Pu₂CeNa₃Se₆ [C2/m] by r²SCAN+rVV10 -> calculated minimum direct energy gap 0.37 eV, calculated energy gap including spin-orbit interaction 0.45 eV
Al₁₀Ge₂O₁₉ [Cmc2₁] by r²SCAN -> heat of formation -2.96 eV atom⁻¹
Ti₂Cr₂La₂CaO₁₂ [C2] by r²SCAN+U -> average QTAIM atomic volume of Ca 11.1 Å^3, average QTAIM atomic volume of La 16.9 Å^3, average QTAIM atomic volume of Cr 6.6 Å^3, average QTAIM atomic volume of Ti 6.7 Å^3, average QTAIM atomic volume of O 12.4 Å^3
CaPdCuGe2 [I-4m2] by r²SCAN -> optical reflectivity R at 450 nm 38 %, optical reflectivity R at 550 nm 43 %, optical reflectivity R at 633 nm 53 %, optical reflectivity R at 650 nm 53 %
IrMn₂S₆ [P-1] by r²SCAN+rVV10 -> average QTAIM atomic volume of Mn 8.8 Å^3, average QTAIM atomic volume of Ir 14.8 Å^3, average QTAIM atomic volume of S 22.4 Å^3
Sr₃Ba₃As₂P₄ [P-62m] by r²SCAN+rVV10 -> EFG Vzz (Ba) -1.43 ×10²¹ V/m², η of the EFG at Ba 0.16, absolute value of eQV_zz/h at the barium nucleus 8.18 MHz, frequency of the uppermost Ba NQR line 4.11 MHz, EFG Vzz (Sr) -2.31 ×10²¹ V/m², η of the EFG at Sr 0.29
BaNdZn3GaO7 [P63mc] by r²SCAN -> energy spacing of the two uppermost valence bands 0.00 eV
K2CaCdP2 [Ibam] by r²SCAN+rVV10 shifted to the HSE06 gap -> refractive index for 589 nm light polarised parallel to the a-axis 2.98, b-axis refractive index at 589 nm 2.83, refractive index along the c axis at 589 nm 3.18